Calculated properties

Within r2SCAN+rVV10, the band of the antisymmetric C-H stretch of CH3 bonded to Si (4 modes per cell) at the reacting site after the step O-H* + SiMe3(OMe) → O-SiMe2(OMe)* + CH4 on α-cristobalite SiO2(101) with 4.9 single silanols per nm² (1.6 nm² cell) (remark: not checked against measurements; the product may have lower forms) is found to have an IR band intensity per simulation cell (electric field along the surface normal) of 5.4 km/mol.
Within rev-vdW-DF2//r2SCAN+rVV10, the removal of one surface atom as GeH2(g) on Ge(111), with one H on each top Ge atom, after adsorbing 3.2 H per nm² (1.25 nm² cell) (remark: not checked against measurements; a rebuilt layer, which a real surface needn't reach; an upper bound) is found to have a removal energy at the easiest site found, with any ligands taken from the surface of 2.17 eV.
The recoil ejection of F from the surface of tungsten (110) (clean starting surface, added fluorine coverage 21.2 nm⁻²) (PKA: outermost F with 1 F–W bond to the surface, direction: outward normal, cell: 0.85 nm², temperature: 0 K) was studied in r2SCAN meta-GGA, where its initial length of the F–W bond to the surface equals 1.84 angstrom, its Bader charge on the kicked F atom before the kick equals -0.58 e and its mean Bader charge ⟨q_W⟩ of its bonding partners before the recoil equals 3.02 e.
Within r2SCAN+rVV10, a loss peak (mostly the O-H stretch of OH bonded to Ga and In) in the infrared difference spectrum (after less before, reacting groups only, field normal to the surface, 20 cm-1 line width) of the step O-H* + SiH3(NiPr2) → O-SiH3* + HNiPr2 on amorphous InGaZnO4 surface model (OH coverage = 6.9 nm⁻²) (supercell cross-section 1.2 nm²) (remark: not checked against measurements; one small patch, and a learned potential made the glass; the product may have lower forms) is found to have an IR band strength lost per cell, taken as that of one line with the same peak amplitude of 23 km/mol.
an As vacancy with extra H near the As-terminated GaAs(001)/Al2O3 interface (at a depth of 0.7 Å in GaAs, measured from interface 1 between its upper As-terminated (001) face and Al2O3) was studied in HSE06 hybrid DFT (remark: one site in one model; its depth differs with its charge; this method missed its lab check), where its A_iso(69Ga) of the atom with the highest spin population, q = +1 equals 1349.8 MHz.
Within r2SCAN meta-GGA, an O atom (bonded to 2 Ga and 1 Zn; 3.64 Å from the defect) at an O vacancy holding two H (charge +2; as one H on metal and a hydroxyl; the missing O was bonded to 2 Ga and 1 Zn; nearest metals Ga at 1.5 Å, Zn at 2.4 Å, Ga at 2.5 Å, Zn at 3.1 Å and Zn at 3.3 Å) in amorphous oxide of Ga and Zn in the atomic ratio 1:1 (remark: such values missed their lab check; a learned potential made the glass) is found to have a ¹⁷O QCC (C_Q) of 4.89 MHz and a quadrupolar asymmetry parameter ηQ of 0.79.
Within optB88-vdW//rev-vdW-DF2, SiClCH3* decomposition to CH3* and SiCl* over the Si-terminated (210) facet of HfSi (lattice parameters ordered b < c < a) (remark: not checked against measurements) is found to have a reaction energy with each species adsorbed separately of 0.81 eV.
A Ga atom (bonded to 3 N at 1.99 to 2.00 Å; 0.0 Å from the defect's centre; 0.7 Å into the GaN from the interface at the Ga face (0001) of GaN) at a Ga dangling bond (backed by three N) (charge 0; spin moment 1 μB; 0.7 Å into the GaN from the interface at the Ga face (0001) of GaN) in a stack of HfO2-on-GaN heterostructure with (0001) substrate orientation was studied in PBEsol ΔSCF on HSE06 geometries (remark: atoms' shifts narrowly missed their lab check; one small model of the interface; the mean of any spin-split line), where its Ga 2p core-level shift (CLS) from the mean binding energy inside the GaN in the absence of the defect equals -0.20 eV.
Within ωB97X-V, the pre-reaction complex of the gas-phase ligand exchange ReCl5 + SiH(CH3)3 → ReHCl4 + SiCl(CH3)3 (spin triplet) is found to have a separation of the silicon and chlorine atoms between which the reaction forms a bond of 3.51 angstrom and a Si-Cl MBO (bond formed on reaction) of 0.02.
Within BEEF-vdW on rev-vdW-DF2 geometries, an ordered monolayer of the carboxylic acid C12H24O2 (R-COOH → RCOO* + ½ H2, R = undecyl) on pristine Ni(111) (remark: this kind of calculation missed its lab check) is found to have a packing density with the lowest energy per molecule among 3.85, 4.81 and 5.5 of 3.85 molecules/nm².
Within r2SCAN meta-GGA, Ir on a lattice site (Ir_C) in diamond (carbon) (in the q = -1 charge state) is found to have a nearest-neighbor Ir–C distance of 1.84 angstrom, a spring constant for stretching between iridium and the closest carbon atom of 35.1 eV/Å², an interatomic distance r between Ir and its 2nd–4th closest C atoms of 1.86 angstrom and a k_stretch(Ir–C) for the 2nd–4th closest C atoms to Ir of 31.4 eV/Å².
Within r2SCAN+rVV10//rev-vdW-DF2, the reaction TiCpCl3* → TiCl3* + (Cp)* on Al-terminated γ-TiAl(110) precovered with 6.6 H per nm² (cell cross-section 1.37 nm^2) (remark: the same calculation in rev-vdW-DF2 missed its lab check on clean surfaces' barriers; the energy of spin polarization is rev-vdW-DF2's; counts from the reactant's rearranged layer; the top may be too high, as its layer is in a higher form than the reactant's; DFT didn't follow the whole path; the slab's lower magnetic state isn't used) is found to have a TS energy vs. gas-phase reactant of -0.78 eV.
one C atom on a free-standing trigonal-prismatic (1H) WS2 monolayer with one missing S in each face at the closest possible spacing was studied in r2SCAN+rVV10 (remark: barely checked against measurements), where its E(host) + E(free atom) − E(host + atom) at the lowest-energy site equals 7.99 eV and its ΔE_trap at the deepest site (relative to a pristine-sheet adatom, negative if trapped) equals -6.24 eV.
A Sc-on-Y substitution (Sc_Y) in cubic yttrium oxide (No. 206) (6-fold O-coordinated Y site, mean distance 2.28 Å, total magnetic moment 0 μB for q = 0 and 1 μB for q = -1) was studied in DD-r2SCAN, where its offset ΔQ of the potential energy curve minima for charge states 0 and -1 equals 2.85 amu^½ Å and its max. atomic displacement, 0/-1 equals 0.14 angstrom.
Within DFT (PBEsol), a perovskite superlattice with SrTiO3 and SrHfO3 layered parallel to the (001) plane (1/3 cation-layer sequence, fully relaxed, Pc symmetry, pseudocubic axes ordered a ≤ b) (remark: not checked against measurements; omits the quantum motion that keeps real SrTiO3 non-polar) is found to have a mean polar displacement Δ_Ti along a of 0.149 angstrom, a b component of the average Ti polar displacement of 0.149 angstrom and an average polar displacement of Ti along c of 0.003 angstrom.
Within r2SCAN meta-GGA, W at the coincidence interface of Ir(111) with TiN(001) (one solute atom per 1.02 nm², matched at 16:11 surface cells, rotated by 4.3°, TiN strained by 3.6% and 0.3%) (remark: not checked against measurements; an idealized interface, with no sites tried inside the TiN) is found to have a free-surface segregation energy, solute on the TiN fracture surface, referenced to a substitutional site in bulk iridium (negative if bound) of 6.34 eV.